CsNaPbF6 (space group P312), In replacing Pb, 25% In by r2SCAN => a 5.931 Å, c lattice constant 6.250 Å, ⟨d⟩ from the doped site to its 6 NNs 2.063 Å, change in average atomic volume -0.907 %
FrCuO (space group Cmcm) by HSE06 => a 6.078 Å, cell parameter along the b axis 10.71 Å, c lattice constant 5.179 Å, mass density 5.964 g/cm^3, nearest-neighbor distance averaged over all atoms 2.254 Å, minimum distance between any two atoms 1.819 Å
ScAu5 (space group P-62m) by r2SCAN => a 5.037 Å, c lattice constant 4.883 Å, mass density 15.94 g/cm^3, nearest-neighbor distance averaged over all atoms 2.882 Å, minimum distance between any two atoms 2.855 Å
Ru4IrCo9 (space group P3m1) by PBEsol => a 2.593 Å, c lattice constant 28.07 Å
Mg2Si (space group P-62m) by r2SCAN => a 7.025 Å, c lattice constant 4.098 Å, mass density 2.182 g/cm^3, nearest-neighbor distance averaged over all atoms 2.730 Å, minimum distance between any two atoms 2.656 Å [experiment: Mg2Si (Fm-3m): density = 1.94 g/cm³ (300 K)]
Hg3AsS4Br (space group P63mc), Bi replacing Hg, 1 in 12 by PBEsol => a 7.499 Å, c lattice constant 9.235 Å, ⟨d⟩ from the doped site to its 3 NNs 2.739 Å, change in average atomic volume 1.609 %
KN2O2SF5 (space group P21/m), Se replacing S, 1 in 4 by r2SCAN+D3(BJ) => a 5.160 Å, cell parameter along the b axis 5.374 Å, ⟨d⟩ from the doped site to its 6 NNs 1.761 Å, change in average atomic volume 1.799 %
MgMn5O8 (space group I-4m2), Fe replacing Mn (site 1 of 2), 1 in 10 by r2SCAN (remark: not the ground state) => a 5.740 Å, c lattice constant 9.384 Å, ⟨d⟩ from the doped site to its 4 NNs 1.987 Å, change in average atomic volume -0.645 %